Simulation summary

| crystal | case | method | remark | result |
|---|---|---|---|---|
| OH-covered a-SiO2 with 4.1 OH sites per nm² | reaction (O)2Al(OiPr)* + H2O → (O)2Al(OH)* + iPrOH (co-reactant's ligand exchange; following O-H* + AlMe2(OiPr) → O-AlMe(OiPr)* + CH4 and then O-H* + O-AlMe(OiPr)* → (O)2Al(OiPr)* + CH4; the grafted Al is bonded to two O, one OH and one Si of the surface), 1.45 nm² cell | transition-state theory on HSE06-D3(BJ)//r2SCAN+rVV10 | r2SCAN+rVV10 missed its lab check on barriers; one patch of a glass that a learned potential made; the products lie above the transition state | log10 of the first-order rate constant in s⁻¹ for barrier crossing from the adsorbed state at 100 °C 8.3; log10 of the first-order rate constant in s⁻¹ for barrier crossing from the adsorbed state at 200 °C 9.1; log10 of the first-order rate constant in s⁻¹ for barrier crossing from the adsorbed state at 300 °C 9.6; log10 of the first-order rate constant in s⁻¹ for barrier crossing from the adsorbed state at 400 °C 10.0 |
| β-Si3N4(0001) with 6.0 × 10¹⁴ NH2/cm² and 6.0 × 10¹⁴ NH/cm² | etch step (*N)2(*NH)Si(CH3) + HCl(g) → (*N)2(*NH)SiCl + CH4(g) (HCl replacing CH3), 1.50 nm² cell | transition-state theory on r2SCAN+rVV10 | this method missed its lab check on barriers; a higher saddle may lie on the way; a proton is already shared or passed in the adsorbed state; the saddle may be that of another motion | base-10 logarithm of the first-order rate constant in s⁻¹ for reaction of the adsorbed reactant at 25 °C -19.3; base-10 logarithm of the first-order rate constant in s⁻¹ for reaction of the adsorbed reactant at 250 °C -4.8; base-10 logarithm of the first-order rate constant in s⁻¹ for reaction of the adsorbed reactant at 600 °C 2.9 |